First-principles data

## the aqueous cleavage of the Si-O bond of SiF3-OGa(OH)2(H2O) (a cluster model of a silicate of Ga) by water, 3 further explicit waters, in pure water, associative path
ωB97M-V/SMD//B3LYP-D4 results
remark: this method missed its lab check; includes the metal's uptake of water; the metal may hold too few waters; forms with a further bridge, which can be much lower, were left out
reactant complex (RC) electronic energy relative to infinitely separated reactants: -71.0 kJ/mol
electronic energy change from the isolated reactants to the first TS (silicon–oxygen bond formation and hydrogen transfer): -48.1 kJ/mol
electronic energy ΔE of the first intermediate (an adduct) with the separated reactants as zero: -86.4 kJ/mol
electronic energy of the second transition state (hydrogen transfer) with respect to the isolated reactants: -46.6 kJ/mol
electronic energy of the second intermediate (adduct) relative to the isolated reactants: -70.0 kJ/mol
ΔE(TS3, Si–O cleavage) relative to isolated reactants: -33.0 kJ/mol

## F⁻-assisted Ge–Si bond oxidation by H2O2 in water for the Ge(SiH3)2(OH)-SiH3 cluster model of SiGe, 3 further explicit waters, etchant at 1 mol/L, its parts already together, multistep oxidation
ωB97M-V/SMD//B3LYP-D4 results
remark: this method missed its lab check
reactant complex (RC) electronic energy relative to infinitely separated reactants: -44.6 kJ/mol
E_el(TS1, Si-F formation) − E_el(separated reactants): -4.2 kJ/mol
electronic energy of the first intermediate relative to the separated reactants (with the bond whole): -43.8 kJ/mol
electronic energy of the second intermediate relative to the separated reactants (with the bond broken and nothing in its place): -36.2 kJ/mol
electronic energy of the third intermediate relative to the separated reactants (with the bond broken and nothing in its place): -58.6 kJ/mol
TS4 electronic energy relative to infinitely separated reactants (Si-F bond scission): -9.8 kJ/mol

## the aqueous cleavage of the Zr-O bond of Zr(OH)3-OZr(OH)3 (a cluster model of ZrO2) by H3PO4, 6 further explicit waters, etchant at 1 mol/L, a path on which the metal first binds the new group
ωB97M-V/SMD//B3LYP-D4 results
remark: this method missed its lab check; includes the metal's uptake of water; the metal may hold too few waters; forms with a further bridge, which can be much lower, were left out
reactant complex (RC) electronic energy relative to infinitely separated reactants: -214.7 kJ/mol
E_el(TS1, Zr-O formation) − E_el(separated reactants): -193.1 kJ/mol
relative electronic energy of the intermediate with the bond uncleaved and a new ligand other than water at the metal center (separated reactants = 0): -246.2 kJ/mol
relative electronic energy of TS2 (Zr-O scission, separated reactants as zero): -176.8 kJ/mol
product complex (PC) electronic energy relative to infinitely separated reactants: -214.5 kJ/mol

## aqueous cleavage of the Si-O bond of Si(OH)3-OB(OH)3⁻ (a cluster model of borosilicate glass) by HF with HCl, 3 further explicit waters, etchant at 1 mol/L, its parts already together, associative path
ωB97M-V/SMD//B3LYP-D4 results
remark: this method missed its lab check
reactant complex (RC) electronic energy relative to infinitely separated reactants: -100.2 kJ/mol
E_el(TS1, Si-F formation) − E_el(separated reactants): -68.1 kJ/mol
electronic energy ΔE of the first intermediate (an adduct) with the separated reactants as zero: -92.9 kJ/mol
electronic energy of the second transition state (hydrogen transfer) with respect to the isolated reactants: -92.9 kJ/mol
electronic energy of the second intermediate (adduct) relative to the isolated reactants: -105.1 kJ/mol
TS3 electronic energy (H transfer, vs. free reactants): -72.1 kJ/mol

## SiF3-NHSiH3 + H2O reaction in aqueous solution (Si–N cleavage, silicon nitride cluster model), 4 further explicit waters, in pure water, associative path
ωB97M-V/SMD//B3LYP-D4 results
remark: this method missed its lab check
reactant complex (RC) electronic energy relative to infinitely separated reactants: -30.3 kJ/mol
electronic energy ΔE of the first intermediate (an adduct) with the separated reactants as zero: -55.9 kJ/mol
electronic energy of the second transition state (hydrogen transfer) with respect to the isolated reactants: -51.8 kJ/mol
electronic energy of the second intermediate (adduct) relative to the isolated reactants: -62.4 kJ/mol
TS3 electronic energy (H transfer, vs. free reactants): -46.1 kJ/mol
IM3 adduct electronic energy (vs. free reactants): -79.9 kJ/mol

## the aqueous cleavage of the Si-N bond of Si(OH)3-NH2 (a cluster model of silicon nitride) by NH3, 3 further explicit waters, etchant at 1 mol/L, associative path
ωB97M-V/SMD//B3LYP-D4 results
remark: this method missed its lab check
reactant complex (RC) electronic energy relative to infinitely separated reactants: -52.3 kJ/mol
E_el(TS1, Si-N formation) − E_el(separated reactants): -21.8 kJ/mol
electronic energy change on forming the intermediate adduct from the isolated reactants: -37.0 kJ/mol
relative electronic energy of TS2 (Si-N scission, separated reactants as zero): -21.1 kJ/mol
product complex (PC) electronic energy relative to infinitely separated reactants: -78.2 kJ/mol

## the aqueous cleavage of the Si-O bond of Si(OH)2F-OSiH3 (a cluster model of SiO2) by H3PO4 with H3O⁺, 3 further explicit waters, etchant at 1 mol/L, its parts already together, associative path
ωB97M-V/SMD//B3LYP-D4 results
remark: this method missed its lab check
reactant complex (RC) electronic energy relative to infinitely separated reactants: -45.0 kJ/mol
E_el(TS1, Si-O formation) − E_el(separated reactants): -36.2 kJ/mol
electronic energy change from the isolated reactants to transition state 2 (2 transfers of hydrogen): -8.6 kJ/mol
electronic energy of the second intermediate (adduct) relative to the isolated reactants: -12.9 kJ/mol
ΔE(TS3, Si–O cleavage) relative to isolated reactants: -15.0 kJ/mol

## attack by H2O2, with retention of its O–O bond, that ruptures the In–O bond of an InCl2(H2O)-OIn(OH)2(H2O) cluster representing In2O3 in aqueous medium, 3 further explicit waters, etchant at 1 mol/L, a path on which the metal first binds the new group
ωB97M-V/SMD//B3LYP-D4 results
remark: this method missed its lab check; includes the metal's uptake of water; the metal may hold too few waters; forms with a further bridge, which can be much lower, were left out
reactant complex (RC) electronic energy relative to infinitely separated reactants: -125.0 kJ/mol
E_el(TS1, In-O formation) − E_el(separated reactants): -109.2 kJ/mol
electronic energy change from the separated reactants to the first intermediate (metal bearing a new group other than water, bond still intact): -113.8 kJ/mol
electronic energy of the second transition state (hydrogen transfer) with respect to the isolated reactants: -111.4 kJ/mol
electronic energy of the second intermediate (bond intact, new non-water ligand on the metal) relative to separated reactants: -121.1 kJ/mol
ΔE(TS3, In–O cleavage) relative to isolated reactants: -79.6 kJ/mol

## the aqueous cleavage of the Al-O bond of AlCl2(H2O)-OAl(OH)2(H2O) (a cluster model of Al2O3) by HF, 3 further explicit waters, etchant at 1 mol/L, a path on which the metal first binds the new group
ωB97M-V/SMD//B3LYP-D4 results
remark: this method missed its lab check; includes the metal's uptake of water; the metal may hold too few waters; forms with a further bridge, which can be much lower, were left out
reactant complex (RC) electronic energy relative to infinitely separated reactants: -107.7 kJ/mol
E_el(TS1, Al-F formation) − E_el(separated reactants): -86.6 kJ/mol
relative electronic energy of the intermediate with the bond uncleaved and a new ligand other than water at the metal center (separated reactants = 0): -143.4 kJ/mol
relative electronic energy of TS2 (Al-O scission, separated reactants as zero): -99.1 kJ/mol
product complex (PC) electronic energy relative to infinitely separated reactants: -126.0 kJ/mol

## Ge–Si bond cleavage in Ge(OH)F2-SiH3 (a cluster model of SiGe) by HF in aqueous solution, 3 further explicit waters, etchant at 1 mol/L, associative path
ωB97M-V/SMD//B3LYP-D4 results
remark: this method missed its lab check
reactant complex (RC) electronic energy relative to infinitely separated reactants: -29.2 kJ/mol
electronic energy change from the isolated reactants to the first TS (germanium–fluorine bond formation and hydrogen transfer): -31.1 kJ/mol
electronic energy change on forming the intermediate adduct from the isolated reactants: -49.8 kJ/mol
E_elec(TS2, Ge–Si breaking and H transfer) − E_elec(separated reactants): 142.8 kJ/mol
product complex (PC) electronic energy relative to infinitely separated reactants: -54.2 kJ/mol

## cleavage of the Si–O bond in Si(CH3)(OH)2-OSiH3, a molecular model of low-k organosilicate glass, by aqueous H3PO4, 2 further explicit waters, etchant at 1 mol/L, associative path
ωB97M-V/SMD//B3LYP-D4 results
remark: this method missed its lab check
reactant complex (RC) electronic energy relative to infinitely separated reactants: -46.4 kJ/mol
E_el(TS1, Si-O formation) − E_el(separated reactants): 13.9 kJ/mol
electronic energy change on forming the intermediate adduct from the isolated reactants: -7.4 kJ/mol
relative electronic energy of TS2 (Si–O scission with 3 H transfers, separated reactants = 0): 25.8 kJ/mol
product complex (PC) electronic energy relative to infinitely separated reactants: -39.6 kJ/mol

## the aqueous cleavage of the Al-O bond of AlCl2(H2O)-OAl(OH)2(H2O) (a cluster model of Al2O3) by HCl, 3 further explicit waters, etchant at 1 mol/L, its parts already together, a path on which the metal first binds the new group
ωB97M-V/SMD//B3LYP-D4 results
remark: this method missed its lab check; includes the metal's uptake of water; the metal may hold too few waters; forms with a further bridge, which can be much lower, were left out
reactant complex (RC) electronic energy relative to infinitely separated reactants: -127.9 kJ/mol
electronic energy change from the isolated reactants to the first TS (aluminum–chlorine bond formation and hydrogen transfer): -92.2 kJ/mol
relative electronic energy of the intermediate with the bond uncleaved and a new ligand other than water at the metal center (separated reactants = 0): -112.0 kJ/mol
relative electronic energy of TS2 (Al-O scission, separated reactants as zero): -65.4 kJ/mol
product complex (PC) electronic energy relative to infinitely separated reactants: -88.5 kJ/mol

## the aqueous cleavage of the Ge-Si bond of GeH2(SiH3)-SiH3 (a cluster model of SiGe) by OH⁻, 2 further explicit waters, etchant at 1 mol/L, direct path with no adduct
ωB97M-V/SMD//B3LYP-D4 results
remark: this method missed its lab check
reactant complex (RC) electronic energy relative to infinitely separated reactants: -19.2 kJ/mol
ΔE_elec(TS1), Ge–O forms and Ge–Si breaks, referenced to separated reactants: 51.5 kJ/mol
electronic energy of the intermediate (bond cleaved, new group on the center) relative to the separated reactants: 40.2 kJ/mol
electronic energy of the second transition state (hydrogen transfer) with respect to the isolated reactants: 72.1 kJ/mol
product complex (PC) electronic energy relative to infinitely separated reactants: -18.0 kJ/mol

## the aqueous cleavage of the Si-N bond of SiF3-NHCH3 (a cluster model of SiCN) by F⁻, 3 further explicit waters, etchant at 1 mol/L, associative path
ωB97M-V/SMD//B3LYP-D4 results
remark: this method missed its lab check
reactant complex (RC) electronic energy relative to infinitely separated reactants: -31.0 kJ/mol
electronic energy ΔE of the first intermediate (an adduct) with the separated reactants as zero: -98.5 kJ/mol
electronic energy change from the separated reactants to the second transition state, in which a new Si–O bond is formed: -68.0 kJ/mol
electronic energy of the second intermediate (adduct) relative to the isolated reactants: -71.7 kJ/mol
E(TS3) − E(separated reactants) for the step with 3 H transfers: -67.2 kJ/mol
IM3 adduct electronic energy (vs. free reactants): -170.7 kJ/mol

## H3O⁺-assisted hydrolysis of Si(OH)2F–OSi(OH)3 (a cluster mimicking SiO2) at the Si–O bond in water, 1 further explicit water, etchant at 1 mol/L, associative path
ωB97M-V/SMD//B3LYP-D4 results
remark: this method missed its lab check; with so few waters the separated reactants lie too high, so the etchant seems too reactive
reactant complex (RC) electronic energy relative to infinitely separated reactants: -39.9 kJ/mol
E_el(TS1, Si-O formation) − E_el(separated reactants): -12.2 kJ/mol
electronic energy ΔE of the first intermediate (an adduct) with the separated reactants as zero: -14.0 kJ/mol
electronic energy of the second transition state (hydrogen transfer) with respect to the isolated reactants: 24.3 kJ/mol
electronic energy of the second intermediate (adduct) relative to the isolated reactants: 18.9 kJ/mol
TS3 electronic energy (H transfer, vs. free reactants): 22.2 kJ/mol

## aqueous hydrolysis of the germanium model compound Ge(OH)2F-GeH3 at the Ge-Ge bond, 3 further explicit waters, in pure water, associative path
ωB97M-V/SMD//B3LYP-D4 results
remark: this method missed its lab check
reactant complex (RC) electronic energy relative to infinitely separated reactants: -34.2 kJ/mol
TS1 electronic energy relative to infinitely separated reactants (Ge-O bond forming, 2 H transfers): 11.8 kJ/mol
electronic energy ΔE of the first intermediate (an adduct) with the separated reactants as zero: 0.3 kJ/mol
electronic energy of TS2 (Ge–Ge bond cleavage) relative to separated reactants: 119.0 kJ/mol
ΔE_elec of INT2 (bond broken, new group on the center) vs. separated reactants: 119.9 kJ/mol
TS3 electronic energy (H transfer, vs. free reactants): 121.8 kJ/mol

## Ga–N bond cleavage in GaF2(H2O)-NHGa(OH)2(H2O) (a cluster model of GaN) by HCl in aqueous solution, 3 further explicit waters, etchant at 1 mol/L, its parts already together, a path on which the metal first binds the new group
ωB97M-V/SMD//B3LYP-D4 results
remark: this method missed its lab check; includes the metal's uptake of water; the metal may hold too few waters; forms with a further bridge, which can be much lower, were left out
reactant complex (RC) electronic energy relative to infinitely separated reactants: -123.4 kJ/mol
E_el(TS1, Ga-Cl formation) − E_el(separated reactants): -100.0 kJ/mol
relative electronic energy of the intermediate with the bond uncleaved and a new ligand other than water at the metal center (separated reactants = 0): -117.5 kJ/mol
E_elec(TS2, Ga–N breaking and H transfer) − E_elec(separated reactants): -58.1 kJ/mol
product complex (PC) electronic energy relative to infinitely separated reactants: -124.9 kJ/mol

## aqueous HF-assisted H2O2 oxidation of the Ge-H bond of Ge(GeH3)3-H, a cluster model for germanium, 3 further explicit waters, etchant at 1 mol/L, its parts already together, one-step oxidation
ωB97M-V/SMD//B3LYP-D4 results
remark: this method missed its lab check
reactant complex (RC) electronic energy relative to infinitely separated reactants: -27.1 kJ/mol
product complex (PC) electronic energy relative to infinitely separated reactants: -392.9 kJ/mol

## hydrolytic Si–N scission by the acid H3O⁺(aq) in a SiF3-NHSiH3 cluster representing silicon nitride, 2 further explicit waters, etchant at 1 mol/L, associative path
ωB97M-V/SMD//B3LYP-D4 results
remark: this method missed its lab check
reactant complex (RC) electronic energy relative to infinitely separated reactants: -17.2 kJ/mol
E_el(TS1, Si-O formation) − E_el(separated reactants): 0.4 kJ/mol
electronic energy ΔE of the first intermediate (an adduct) with the separated reactants as zero: -20.2 kJ/mol
electronic energy of the second transition state (hydrogen transfer) with respect to the isolated reactants: -12.8 kJ/mol
electronic energy of the second intermediate (adduct) relative to the isolated reactants: -53.3 kJ/mol
electronic energy at the third saddle point (forming Si···O bond) with the separated reactants taken as zero: -36.4 kJ/mol

## attack by H2O2, with retention of its O–O bond, that ruptures the Zr–O bond of a ZrF3-OZr(OH)3 cluster representing ZrO2 in aqueous medium, 3 further explicit waters, etchant at 1 mol/L, a path on which the metal first binds the new group
ωB97M-V/SMD//B3LYP-D4 results
remark: this method missed its lab check; includes the metal's uptake of water; the metal may hold too few waters; forms with a further bridge, which can be much lower, were left out
reactant complex (RC) electronic energy relative to infinitely separated reactants: -159.3 kJ/mol
E_el(TS1, Zr-O formation) − E_el(separated reactants): -146.4 kJ/mol
electronic energy change from the separated reactants to the first intermediate (metal bearing a new group other than water, bond still intact): -167.0 kJ/mol
electronic energy of the second transition state (hydrogen transfer) with respect to the isolated reactants: -159.7 kJ/mol
TS3 electronic energy (H transfer, vs. free reactants): -180.6 kJ/mol

## Si-Si bond cleavage in Si(SiH3)(OH)2-SiH3 (a cluster model of silicon) by F⁻ in aqueous solution, no further explicit waters, etchant at 1 mol/L, associative path
ωB97M-V/SMD//B3LYP-D4 results
remark: this method missed its lab check; with so few waters the separated reactants lie too high, so the etchant seems too reactive
reactant complex (RC) electronic energy relative to infinitely separated reactants: -58.6 kJ/mol
E_el(TS1, Si-F formation) − E_el(separated reactants): -55.5 kJ/mol
electronic energy ΔE of the first intermediate (an adduct) with the separated reactants as zero: -85.2 kJ/mol
electronic energy of TS2 (Si–Si bond cleavage) relative to separated reactants: -72.9 kJ/mol
ΔE_elec of INT2 (bond broken, new group on the center) vs. separated reactants: -74.7 kJ/mol
TS3 electronic energy (H transfer, vs. free reactants): -63.2 kJ/mol

## Al–O bond cleavage in AlCl2(H2O)-OAl(OH)2(H2O) (a cluster model of Al2O3) by H3PO4 in aqueous solution, 3 further explicit waters, etchant at 1 mol/L, a path on which the metal first binds the new group
ωB97M-V/SMD//B3LYP-D4 results
remark: this method missed its lab check; includes the metal's uptake of water; the metal may hold too few waters; forms with a further bridge, which can be much lower, were left out
reactant complex (RC) electronic energy relative to infinitely separated reactants: -138.6 kJ/mol
E_el(TS1, Al-O formation) − E_el(separated reactants): -108.2 kJ/mol
relative electronic energy of the intermediate with the bond uncleaved and a new ligand other than water at the metal center (separated reactants = 0): -146.6 kJ/mol
relative electronic energy of TS2 (Al-O scission, separated reactants as zero): -124.3 kJ/mol
product complex (PC) electronic energy relative to infinitely separated reactants: -137.4 kJ/mol

## Si–C scission (cluster: Si(OH)3-CH3, model for: low-k OSG, etchant: aq. HF2⁻), 2 further explicit waters, etchant at 1 mol/L, associative path
ωB97M-V/SMD//B3LYP-D4 results
remark: this method missed its lab check
reactant complex (RC) electronic energy relative to infinitely separated reactants: -51.1 kJ/mol
E_el(TS1, Si-F formation) − E_el(separated reactants): 1.2 kJ/mol
electronic energy change on forming the intermediate adduct from the isolated reactants: -20.9 kJ/mol
E_elec(TS2, Si–C breaking and H transfer) − E_elec(separated reactants): 94.4 kJ/mol
product complex (PC) electronic energy relative to infinitely separated reactants: -138.5 kJ/mol